Computed values

We ran DFT (r2SCAN) on hexagonal WRuCN (P-6m2) (P = 6 GPa) and found that its DOS within ~0.2 eV of E_F is 0.626 states/eV per atom. When tetragonal InCuO2 (P4mm) (P = 8 GPa) is calculated with DFT-PBE, the DOS within ~0.2 eV of E_F is 0.269 states/eV per atom and the average Fermi velocity is 6.041 10⁵ m/s.